First-principles data

According to PET-OMat-S (machine-learned potential), sodium bismuth disulfide (R3m) has a lowest optical phonon at the zone centre (negative if imaginary) of 77.50 cm⁻¹.
At the PBEsol level, CeFeGa2 (Cmcm) shows a lowest optical phonon at the zone centre (negative if imaginary) of 55.19 cm⁻¹.
At the PET-OMat-S (machine-learned potential) level, WRu6Si5 (Cmmm) shows a lowest optical phonon at the zone centre (negative if imaginary) of 44.25 cm⁻¹.
According to MACE-MPA-0 (machine-learned potential), Pb2ZrTiO6 (P4/mmm) has a lowest optical phonon at the zone centre (negative if imaginary) of -214.6 cm⁻¹.
According to PET-OMat-S (machine-learned potential), NbVPt2 (P4/mmm) has a lowest optical phonon at the zone centre (negative if imaginary) of 41.18 cm⁻¹.
At the MACE-MPA-0 (machine-learned potential) level, Rh3Pt2Ni (C2/m) shows a lowest optical phonon at the zone centre (negative if imaginary) of 91.89 cm⁻¹.
At the PET-MAD-S 1.6 (machine-learned potential) level, CdSn3TeSe3 (Amm2) shows a lowest optical phonon at the zone centre (negative if imaginary) of -44.21 cm⁻¹.
According to r2SCAN, cubic barium zirconium oxide (Pm-3m) (-3% biaxial strain in the (110) plane, other dimensions held) has a lowest optical phonon at the zone centre (negative if imaginary) of 107.8 cm⁻¹, a mean electronic relative permittivity of 4.501 and a long-wavelength refractive index (mean over directions) of 2.122. Measurements on unstrained BaZrO3 (Pm-3m) find an electronic permittivity of 4.